Crystal	Symmetry	System	Method	Computed E_g [eV]
hexagonal Mn5Rh(10-10) surface	P-62m	15.1 Å thick	DFT-PBEsol	0.0